tetragonal ordered Mg0.5Zn0.5Ti [#99] (lattice parameters set to MgSc2Zn values) was studied in DFT (PBEsol), where its average DOS within approximately ±0.2 eV of the Fermi level equals 0.886 states/eV per atom, its mean Fermi speed equals 2.560 10⁵ m/s, its direction-averaged Drude plasma frequency equals 3.195 eV, its ħω_p,ab equals 2.975 eV, its unscreened plasma frequency along c equals 3.595 eV and its direction-averaged ρλ equals 15.82 10⁻¹⁶ Ω m².
Within PET-OMAD-S (machine-learned potential), orthorhombic TaNb4Mo [#65] (remark: without LO-TO splitting) is found to have a top zone-centre optical mode of 223 1/cm.